Al1 Ga1 Ta1 Zn1 (#119) by DFT-r2SCAN => bare plasma frequency ω_pl 4.66 eV, r.m.s. Fermi speed 6.57 ×10⁵ m/s, ρλ 15.5 ×10⁻¹⁶ Ω m², ω_p,min 4.61 eV, ω_p,max 4.76 eV, best-axis ρλ 14.1 ×10⁻¹⁶ Ω m²